Task: estimate the r2SCAN+rVV10 result for GaEt3 adsorbed on bare Cu(111) (coverage 1.14 per nm², intact).
Answer: d_min(Ga_ads-Cu_surf) 2.66 Å, largest change in d(Ga–C) from the free to the adsorbed molecule 0.057 Å and largest change in d(C–H) from the free to the adsorbed molecule 0.012 Å